First-principles data

At the mBEEF level, a (100)-oriented film of Ca₄Sb₂N (film thickness ~10 Å, plane indexed on the ordered lattice, Ba replacing the outermost Ca atoms) shows a density of states within about 0.2 eV of the Fermi energy of 0.753 states/eV per atom.

According to GGA-PBEsol, a (110)-oriented tetragonal AuZr₈ surface in I4/mmm, No. 139 (13.5 Å thin film) has a density of states within about 0.2 eV of the Fermi energy of 1.559 states/eV per atom.

At the GGA-PBEsol level, tetragonal Pd₄PtFe₅ in P4/mmm, No. 123 shows a density of states within about 0.2 eV of the Fermi energy of 0.637 states/eV per atom, a spin polarisation in the vicinity of the Fermi level of -52.74 %, a modulus of rigidity (Hill average) of 95.91 GPa, a Young's modulus E in the Hill approximation of 248.5 GPa, an elastic stiffness coefficient c11 of 374.4 GPa and an elastic stiffness coefficient c12 of 80.69 GPa.

At the r2SCAN meta-GGA level, a (001)-oriented tetragonal Cr₂W₃ surface in P4/mmm, No. 123 (7.6 Å thin film) shows a density of states within about 0.2 eV of the Fermi energy of 1.087 states/eV per atom.